PBEsol on HSE06 geometries gives Ca$_{Y}$ in cubic yttria (charge 0, spin 1/2, on the Y site with 6 O at a mean 2.28 Å, about C1 symmetry) (remark: a lower, rearranged state exists) a N↑ − N↓ summed over all Ca atoms of 0.00 electrons, a N↑ − N↓ summed over all O atoms of 1.02 electrons and a N↑ − N↓ summed over all Y atoms of -0.02 electrons.